Simulation summary

1. C-type scandium sesquioxide: RPBE optical dielectric constant 4.57 [observed: electronic permittivity 4 (from n squared)]